{"compound": "CuCdAlTe₃", "space_group": "Cc", "method": "r2SCAN meta-GGA", "shear modulus of elasticity [GPa]": 21, "tensile modulus [GPa]": 56}
{"compound": "vanadium(III) oxychloride (VOCl)", "space_group": "Pmmn", "system": "temperature: 300", "method": "Boltzmann equation in the hybrid HSE06+D3", "mean relative phonon linewidth at 300 K (BTE, HSE06) [%]": 1.16, "coherence fraction κ_C/κ_L at 300 K (HSE06, BTE) [%]": 0.83}
{"compound": "Ni2GaSbO6", "space_group": "R3", "method": "r²SCAN+U", "D_calc [g cm⁻³]": 6.52, "ΔE vs. competing phases [meV/atom]": 34}
{"compound": "Sr₆HfO₈", "space_group": "Fm3̄m", "method": "HSE06 hybrid DFT", "κ_L along the highest-κ_L direction (BTE, HSE06, 300 K) [W m⁻¹ K⁻¹]": 4.51}